Simulation summary

Q: What does rev-vdW-DF2 give for the reaction SiCl4* → SiCl3* + Cl* on Si-terminated PtSi(011) (axes b < a < c) precovered with 3.8 PF3 per nm² (1.58 nm² cell) (remark: the layer has a lower arrangement that the search missed; the barrier may be too high, as the path starts above the reactants' lowest state; the surface itself rearranges; the layer rearranges into a higher form than its reference, and a lower one may exist)?
A: The breaking Si-Cl bond distance at the TS is 2.12 Å, the rigid-slab imaginary frequency at the first-order saddle point, given as a positive number is 65 cm-1, the net Bader charge of the adsorbate at the transition state is -0.27 e and the zero-point energy correction to the forward activation energy is -0.02 eV.

Q: What does rev-vdW-DF2 give for SiHCl₃(a) → SiHCl₂(a) + Cl(a) on Si-terminated NbSi₂(10-12) predosed to a coverage of 16.3 F atoms/nm² (supercell area of 1.53 nm²) (remark: the layer has a lower arrangement that the search missed; the barrier may be too high, as the path starts above the reactants' lowest state; the surface itself rearranges; the layer rearranges into a higher form than its reference, and a lower one may exist; may include a further rebuilding of the surface)?
A: The breaking Si-Cl bond distance at the TS is 2.54 Å, the rigid-slab imaginary frequency at the first-order saddle point, given as a positive number is 166 cm-1, the net Bader charge of the adsorbate at the transition state is -0.18 e and the zero-point energy correction to the forward activation energy is -0.03 eV.

Q: What does rev-vdW-DF2 give for adsorbed SiHCl₃ → adsorbed SiHCl₂ + adsorbed Cl on Co/Si-terminated CoSi(100) bearing 1.3 iPr-amd ligands per nm² (1.56 nm² cell, iPr-amd: N,N'-diisopropylacetamidinate) (remark: the saddle is mainly another motion than the bond's breaking)?
A: The breaking Si-Cl bond distance at the TS is 2.16 Å, the rigid-slab imaginary frequency at the first-order saddle point, given as a positive number is 112 cm-1, the net Bader charge of the adsorbate at the transition state is -0.26 e and the zero-point energy correction to the forward activation energy is -0.07 eV.

Q: What does rev-vdW-DF2 give for the reaction SiCl3* → SiCl2* + Cl* on Ni-terminated δ-Ni2Si(100) (axes b < a < c) precovered with 5.7 SiCl per nm² (1.05 nm² cell) (remark: the layer rearranges into a higher form than its reference, and a lower one may exist)?
A: The breaking Si-Cl bond distance at the TS is 2.39 Å, the rigid-slab imaginary frequency at the first-order saddle point, given as a positive number is 69 cm-1, the net Bader charge of the adsorbate at the transition state is -0.18 e and the zero-point energy correction to the forward activation energy is -0.01 eV.

Task: estimate the rev-vdW-DF2 result for the reaction SiH3Cl* → SiH3* + Cl* on Ru/Si-terminated CsCl-type RuSi(110) precovered with 3.1 PF3 per nm² (0.97 nm² cell) (remark: the barrier may be too high, as the path starts above the reactants' lowest state).
Answer: breaking Si-Cl bond distance at the TS 2.62 Å, rigid-slab imaginary frequency at the first-order saddle point, given as a positive number 55 cm-1, net Bader charge of the adsorbate at the transition state -0.12 e and zero-point energy correction to the forward activation energy 0.02 eV